Computed values

rev-vdW-DF2 gives NH2 adsorbed on Ru(0001) precovered with 1.3 dmbd per nm² (1.59 nm² cell, dmbd: 2,3-dimethylbutadiene) a shortest adsorbate-to-substrate N–Ru bond distance of 2.11 Å and an intra-adsorbate N–H bond length of 1.02 Å.